| compound | space group | system | method | remark | E_vac − EF [eV] |
|---|---|---|---|---|---|
| ordered Ga₀.₅Al₀.₅As₀.₂₅Sb₀.₇₅(010) surface | Cm | 6.4 Å thin film | PBEsol | doubtful | 4.9 |